| Compound | Symmetry | System | Theory | Remark | Result |
|---|---|---|---|---|---|
| ordered In0.25Ga0.5Sc0.25N | P3m1, no. 156 | +1% uniaxial strain along [0001] | DFT-PBEsol | - | volume 13.1 Å³ per atom |
| Al3PAs2 | P3m1, no. 156 | - | PET-OMAD-S (machine-learned potential) | without LO-TO splitting | top optical phonon 423 cm⁻¹ |
| Cu2AgF3 | P-3m1, no. 164 | - | DFT-PBEsol | - | calculated band gap 0.00 eV |
| ordered LiTa0.5Nb0.5O3 | R3, no. 146 | - | PBEsol0 | - | calculated smallest direct gap 5.765 eV |
| InAlNSb | R3m, no. 160 | -1.5% uniaxial strain along [1-100] | PET-MAD-S 1.6 (machine-learned potential) | - | energy relative to the unstrained cell 0.968 meV/atom; uniaxial stress, positive in tension -1.004 GPa |
| SnGe3 | P-4m2 | +1% biaxial strain in the (110) plane | DFT-PBEsol | - | density of states within about 0.2 eV of the Fermi level 0.059 states/eV per atom; energy relative to the unstrained cell 1.492 meV/atom; mean in-plane stress, positive in tension 0.978 GPa |
| ordered ScGa0.5Al0.5O3 | R3, no. 146 | - | DFT-r2SCAN | without LO-TO splitting | top optical phonon 688 cm⁻¹ |
| Si3C | P3m1, no. 156 | - | Tersoff (force field) | - | volume 15.2 Å³ per atom |